Compound & Symmetry & Method & Crystal density [g/cm3] & Average nearest-neighbor distance [Å] & Cell length a [Å] & Lattice constant c [Å] & Ni–neighbour distance averaged over the 6 closest atoms [Å] & Au–neighbour distance averaged over the 6 closest atoms [Å] \\
\hline
La6Pt4NiAuIn6 & P-62m & r2SCAN & 9.866 & 2.924 & 7.720 & 8.342 & 2.726 & 2.872 \\